Calculated properties

formula; space group; system; functional; vacuum work function [eV]
PdAu4Ag3; -; (100) film, about 10 Å thick ({110} on the underlying tetragonal axes), with Li for the outermost Ag; DFT (PBEsol); 4.4
YCoSi (100); P4/nmm, no. 129; t_film = 3.9 Å; r2SCAN+rVV10; 3.4
ReSeTe; F-43m; (001) surface, 15.3 Å film; r2SCAN+rVV10; 4.7
Zr5TiZn6 (010); Cmmm, no. 65; t_film = 13.8 Å; BEEF-vdW; 4.1
Ba9In4 (101); I4/m, no. 87; t_film = 10.8 Å; DFT (PBEsol); 2.3
RhZn2Ga; P63/mmc; (0001) surface, 11.9 Å film; DFT-LDA; 4.0
Sc2Ti2Ge2N (100); I4/mmm, no. 139; t_film = 6.0 Å; DFT-LDA; 3.8
Ta3As (110); I-4, no. 82; t_film = 14.5 Å; r2SCAN meta-GGA; 3.7